According to DFT-PBEsol, a (112̄0)-oriented surface of PtNi [R3̄m] (film 9.4 angstroms in thickness) has a density of states within about 0.2 eV of the Fermi level of 1.597 states/eV per atom, a spin polarisation near the Fermi level of -60.59 % and a largest spin moment on one atom of 0.887 μB.
At the DFT-PBE level, a neutral N vacancy (VN) (4-fold site) in GaB₂N₂As [Cm] (36-atom supercell, elemental reference states) (remark: doubtful: it includes the strain energy of another functional's geometry) shows a formation energy of 3.44 eV.
According to PBE+D3(BJ), WNbS₃Se [P3m1] has a formation energy of -0.96 eV per atom.
According to MACE-MPA-0 (machine-learned potential), a neutral Nb vacancy (VNb) in ordered Ta₀.₆Nb₀.₄C [C2/m] (30-atom supercell, elemental reference states) has a formation energy of 3.89 eV.
According to WC, B substituting for Si in diamond cubic Si [Fd-3m] (1 in 54) (remark: doubtful: it includes the strain energy of another functional's geometry) has a substitution energy of 0.76 eV.
At the DFT-PBEsol level, Nb₂Ti₃C₂N₃ [Imm2] shows a formation energy of -1.33 eV per atom.
At the DFT-PBEsol level, a (100)-oriented surface of NbAs₂ [C2/m] (film 12.2 angstroms in thickness) shows a work function of 4.69 eV.
According to DFT-PBE, a (001) film of MoGe2 (about 8 Å thick) has a calculated band gap of 0.00 eV.
According to RPBE, AlAg₂F₅ [P4/mmm] has a formation energy of -2.26 eV per atom.
According to DFT-PBEsol, PtRu₃ [Pmm2] has a density of states within about 0.4 eV of the Fermi level of 1.068 states/eV per atom.
At the DFT-PBE level, a sheet of WO2 [P63/mmc] (4 layers) shows an ionization potential of 6.21 eV.
According to DFT (r2SCAN), K-site Na (NaK) in CaKCO₃F [P6̄m2] (1 in every 4 substituted) has a substitution energy of 0.44 eV.
At the DFT-PBEsol level, ordered ScAl₀.₂₅Ga₀.₇₅O₃ [R3] shows a volume of 10.5 Å³ per atom.
According to MACE-MPA-0 (machine-learned potential), SnPbO₂ [I4̄m2] (remark: doubtful: it includes the strain energy of another functional's geometry) has a formation energy of -1.35 eV per atom.
At the DFT-PBE level, a (112̄0)-oriented surface of Au₂Sr [P6/mmm] (film 4.8 angstroms in thickness) shows a density of states within about 0.2 eV of the Fermi level of 0.268 states/eV per atom.
According to DFT-PBE, a neutral Mo vacancy (VMo) in a sheet of MoTe₄Br (simulation box of 36 atoms) has an ionization potential of 4.96 eV.